Calculated properties

monoclinic Ge2 Nb1 Si2 Ti1 (C2) by MACE-MPA-0 (machine-learned potential) → lowest zone-center optical phonon frequency (negative if imaginary) 132.1 cm⁻¹
zinc-blende CdS (F-43m), +4.5% shear strain between [110] and [001] by DFT (r2SCAN) → lowest zone-center optical phonon frequency (negative if imaginary) 228.2 cm⁻¹
NiSiO3 (R-3), -0.75% uniaxial strain along [0001] by hybrid DFT (HSE06) → lowest zone-center optical phonon frequency (negative if imaginary) 206.8 cm⁻¹
trigonal C1 N4 Ta2 Ti3 (P3m1) by MACE-MPA-0 (machine-learned potential) → lowest zone-center optical phonon frequency (negative if imaginary) 58.59 cm⁻¹
orthorhombic Cl6 S1 Tl2 (Immm) by hybrid DFT (HSE06) → lowest zone-center optical phonon frequency (negative if imaginary) 24.12 cm⁻¹
triclinic Cs1 H2 N1 (P1) by DFT (PBEsol) → lowest zone-center optical phonon frequency (negative if imaginary) 122.9 cm⁻¹, mean electronic dielectric constant ε_∞ 2.897, n_∞ (orientational average) 1.702
ReRu2 (P63/mmc) by PET-OMat-S (machine-learned potential) → lowest zone-center optical phonon frequency (negative if imaginary) 65.26 cm⁻¹
tetragonal Be1 Cl4 Cu2 (I-42m), at 16 GPa by GFN1-xTB (tight binding) (remark: doubtful: it relaxed to a cell whose proportions differ from the given one's by over 8%) → lowest zone-center optical phonon frequency (negative if imaginary) -45.68 cm⁻¹
monoclinic Al2 B1 Ga1 Sb4 (Pm) by optPBE-vdW → lowest zone-center optical phonon frequency (negative if imaginary) 52.79 cm⁻¹
Sr2AuO4 (I4/mmm) by MACE-MPA-0 (machine-learned potential) → lowest zone-center optical phonon frequency (negative if imaginary) 55.48 cm⁻¹
cubic Mn3 Si1 (Fm-3m), -1.2% uniaxial strain along [001] by DFT (PBEsol) (remark: doubtful) → lowest zone-center optical phonon frequency (negative if imaginary) 225.1 cm⁻¹
beta-Bi2O3 by DFT (PBEsol) → lowest zone-center optical phonon frequency (negative if imaginary) 27.07 cm⁻¹, mean electronic dielectric constant ε_∞ 6.722, n_∞ (orientational average) 2.593, signed birefringence (n_ε − n_ω) 0.051; vs measured: Bi2O3 (P21/c): refractive index 2.45 (at 589 nm)